DFT results

[r2SCAN meta-GGA] a-InGaZnO4 (cooling rate 3 K/ps), Ga atom (bonded to 4 O at 1.80 to 1.85 Å), no defects, quench #4 (remark: such values missed their lab check; a learned potential made the glass): gallium-71 quadrupolar coupling C_Q = 10.8 MHz, electric field gradient asymmetry parameter = 0.87